DFT results

Q: What does r2SCAN+rVV10 give for SrBe11As2P6 [I-4m2]?
A: The calculated E_gap is 0.77 eV.